formula & symmetry & system & functional & atomic spin population (Voronoi partitioning) [electrons] \\
\hline
monoclinic HfO2 & #14 & Sn dopant on a Hf site adjacent to interstitial N (Sn_Hf–N_i), charge 0, spin 1/2, about C1 symmetry, nucleus: Sn with 5 O at 2.02 to 2.14 Å and 1 N at 2.09 Å, part of the defect, 2.09 Å from the atom with the most spin & PBEsol on HSE06 geometries & -0.001 \\
4H-SiC & #186 & Cd dopant on a Si site (Cd_Si), 4H polytype, charge -1, spin 1/2, on the hexagonal site of Si, about C1 symmetry, nucleus: Cd with 4 C at 2.13 to 2.22 Å, part of the defect, 2.22 Å from the atom with the most spin & r²SCAN on HSE06 geometries & 0.076 \\